First-principles data

Ag at the Σ9 (114)[1-10] symmetric tilt grain boundary in bcc Mo (substituting for Mo 2.1 Å from the boundary plane, one solute atom per 0.84 nm²) was studied in r2SCAN (remark: this method missed its lab check), where its segregation energy ΔE_seg from a bulk Mo substitutional site (negative if bound) equals -0.63 eV.